First-principles data

Compound & System & Theory & Remark & Result \\
\hline
nitrided SiO2 on the polar faces of 4H-SiC & Si atom (bonded to 1 H at 1.48 Å and 3 C at 1.87 to 1.90 Å; bonded to the added H; 0.7 Å into the 4H-SiC from the interface at the Si face (0001) of 4H-SiC) at an O vacancy with added 2 H (charge 0; 1.3 Å into the amorphous SiO2 from the interface at the Si face (0001) of 4H-SiC) in a stack & HSE06 ΔSCF & atoms' shifts narrowly missed their lab check; one small model of the interface; the frozen core made Si's shifts 12% too large in test molecules & Si 2p binding energy shift with respect to the average in the interior of defect-free 4H-SiC -0.23 eV \\
SiO$_{2}$-covered Si(001) (model #3) & Si atom (bonded to 3 Si at 2.30 to 2.42 Å; 2.5 Å from the defect's centre; 2.3 Å into the Si from the interface) at a Si vacancy with added 2 H (charge -1; spin moment 1 μB; 3.4 Å into the Si from the interface) in a stack & r²SCAN ΔSCF on HSE06 geometries & atoms' shifts narrowly missed their lab check; one small model of the interface; the mean of any spin-split line; the frozen core made Si's shifts 12% too large in test molecules & ΔBE(Si 2p) vs. the interior mean of defect-free Si -1.15 eV \\
simulation model 2 of a non-crystalline SiO$_{2}$ layer over non-crystalline InGaZnO$_{4}$ & Si atom (bonded to 3 O at 1.59 to 1.64 Å and 1 F at 1.62 Å; bonded to the added F; 0.5 Å into the amorphous SiO2 from the interface) at an O vacancy with added H and F (charge +2; 0.9 Å into the amorphous InGaZnO4 from the interface) in a stack & PBEsol ΔSCF on HSE06 geometries & atoms' shifts narrowly missed their lab check; one small model of the interface; the frozen core made Si's shifts 12% too large in test molecules & Si 2p core-level shift relative to the same atom in the defect-free structure 1.53 eV; initial-state contribution to the Si 2p core-level shift relative to the same atom without the defect 1.37 eV; contribution of final-state screening to the silicon 2p XPS shift compared with the same atom without the defect 0.16 eV \\
HfO2/SiO2 on Si0.75Ge0.25(001) strained to Si & Si atom (bonded to 1 O at 1.65 Å, 1 Br at 2.25 Å, 1 Si at 2.31 Å and 1 Ge at 2.32 Å; bonded to the added Br; 0.8 Å into the Si0.75Ge0.25 from the Si0.75Ge0.25/SiO2 interface at the channel's upper face) at a Si dangling bond (backed by one Ge, one O and one Si) with added Br (charge 0; 0.2 Å into the Si0.75Ge0.25 from the Si0.75Ge0.25/SiO2 interface at the channel's upper face) in a stack & HSE06 ΔSCF & atoms' shifts narrowly missed their lab check; one small model of the interface; the alloy is an ordered stand-in; the frozen core made Si's shifts 12% too large in test molecules & Si 2p core-level shift relative to the same atom in the defect-free structure 0.64 eV \\
4H-SiC & Be replacing Si complexed with S replacing C, 4H polytype, charge 0, on the C site with 4 Si at 1.89 Å and the Si site with 4 C at 1.89 to 1.90 Å, atom: Si with 3 C at 1.84 Å and 1 S at 2.17 Å, 2.2 Å from the defect & r²SCAN ΔSCF & such values missed their lab check; the frozen core may make Si's shifts 10 to 20% too large & Si 2p XPS chemical shift vs. the equivalent site in the defect-free crystal 0.59 eV; Si 2p core-level shift with respect to the site-averaged pristine bulk value 0.57 eV; initial-state contribution to the Si 2p core-level shift relative to the same site in the perfect crystal 0.60 eV; final-state relaxation contribution to the Si 2p BE shift from the perfect-lattice value at the same site -0.01 eV \\
Si$_{3}$N$_{4}$/Al$_{0.25}$Ga$_{0.75}$N (polar faces) & Si atom (bonded to 4 N at 1.68 to 1.85 Å; 2.4 Å from the defect's centre; 1.6 Å into the amorphous Si3N4 from the interface at the N face (000-1) of Al0.25Ga0.75N) at an N vacancy (charge +3; 0.8 Å into the Al0.25Ga0.75N from the interface at the N face (000-1) of Al0.25Ga0.75N) in a stack & r²SCAN ΔSCF on HSE06 geometries & atoms' shifts narrowly missed their lab check; one small model of the interface; a final state kept from drawing electrons into an empty level; the frozen core made Si's shifts 12% too large in test molecules & Si 2p core-level shift relative to the same atom in the defect-free structure 1.55 eV \\